Computed values

- gas-phase dissociation ZrMe(OMe)⁺ → ZrMe⁺ + OCH3: ωB97M-V//ωB97X-D3(BJ) (remark: not checked against measurements) energy change on dissociation at 0 K 5.25 eV
- the reaction Al(acac)Cl2* → Al(acac)Cl* + Cl* on Al/Co-terminated CoAl(110), acac: acetylacetonate: harmonic transition-state theory on RPBE//rev-vdW-DF2 (remark: the saddle has no imaginary mode on a rigid slab) log10 of the reaction probability per incident gas molecule at 300 °C -13.3
- initially bare InP(110), after adsorbing 10.9 H per nm², 1.47 nm² cell: r²SCAN+rVV10 (remark: a rebuilt layer, which a real surface needn't reach; from a provisional projection) ICOHP_avg,before of retained In–P back bonds for surface In that ends up bonded to 1 added H -4.89 eV, final-state average ICOHP of the unbroken back bonds to P of surface In atoms having 1 added H neighbors -4.23 eV
- polar o-HfO₂ (011) (bulk Pmn2_1, free-standing slab, 5 cation layers), indexed on a 3.4 × 5.1 × 3.8 Å cell, at +1.5% biaxial strain, bare: r²SCAN+rVV10 (remark: not checked against measurements) mean cation–O bond length for 2-coordinate O on the positively polarized surface 2.03 Å, avg. Bader charge of O (CN = 2, +P surface) -1.30 e, mean cation–O bond length for 3-coordinate O on the positively polarized surface 2.18 Å, avg. Bader charge of O (CN = 3, +P surface) -1.34 e, mean cation–O bond length for 4-coordinate O on the positively polarized surface 2.20 Å, avg. Bader charge of O (CN = 4, +P surface) -1.33 e
- a-InGaZnO (In:Ga:Zn = 1:4:1), Zn atom (bonded to 5 O; to 4 O without the defect; 3.78 Å from the defect) at interstitial H (charge -1; as a hydroxyl; nearest metals Ga at 2.4 Å, Zn at 2.5 Å, Zn at 2.5 Å, Ga at 2.8 Å and In at 3.0 Å): r²SCAN (remark: such values missed their lab check; a learned potential made the glass; it may ionize in a larger cell; metals trap two of the electrons, and in HSE06 such forms are almost never as stable as charge +1) ⁶⁷Zn quadrupole coupling C_Q (eQV_zz/h) -17.6 MHz, asymmetry parameter η of the electric field gradient tensor 0.38
- a free-standing (001) film of 4 cation layers cut from tetragonal (P42/nmc) ZrO2, indexed on a 3.6 × 3.6 × 5.2 Å cell, bare: one-shot HSE06 on r²SCAN+rVV10 orbitals and geometries (remark: not checked against measurements) surface energy per unit area (mean of both faces) 1.25 J m⁻², relative energy ΔE referenced to monoclinic P21/c bulk 602.2 meV per cation, E(parent bulk) − E(monoclinic P21/c bulk) 96.6 meV per cation
- dissociative attachment process e + ScHCl₂ → Cl⁻ + ScHCl in the gas phase: ωB97M-V//ωB97X-D3(BJ) (remark: not checked against measurements) reaction threshold energy from thermochemistry at 0 K 1.58 eV
- initially bare TiN(100), after adsorbing 2.8 H per nm², removal of one surface atom as TiH(g), 0.71 nm² cell: r²SCAN+rVV10 (remark: not checked against measurements; an upper bound) E_rem, lowest value among the sites found, any ligands sourced from the surface 7.97 eV